Calculated properties

According to r2SCAN, MgZn2Sb2 [No. 164] has a magnetic moment of 0.0 μB/atom.

At the r2SCAN level, Co3Mn3Ge2Te4 [No. 187] (remark: the magnetic order is undecided) shows a magnetic moment of 1.2 μB/atom.

According to r2SCAN+rVV10, TcTeSe [No. 216] has a magnetic moment of 0.0 μB/atom.

At the r2SCAN level, V2Mo2H [No. 115] shows a magnetic moment of 0.0 μB/atom.

According to r2SCAN, K3BaSi8 [P6/mmm] has a magnetic moment of 0.0 μB/atom.

According to r2SCAN, Bi3Ti3O11 [No. 201] has a magnetic moment of 0.0 μB/atom.

At the r2SCAN level, K4NaCo12Te12 [No. 65] shows a magnetic moment of 0.0 μB/atom.

At the r2SCAN level, Zr4Pt2N [No. 227] shows a magnetic moment of 0.0 μB/atom.